DFT results

ordered In$_{0.75}$Al$_{0.25}$As$_{0.75}$Sb$_{0.25}$ (#6) was studied in PBEsol, where its wavenumber of the lowest-lying optical phonon at the Brillouin zone centre (negative if imaginary) equals 31.79 1/cm.

Within PET-OMat-S (machine-learned potential), MnIrCoGe (#216) is found to have a wavenumber of the lowest-lying optical phonon at the Brillouin zone centre (negative if imaginary) of 165.7 1/cm.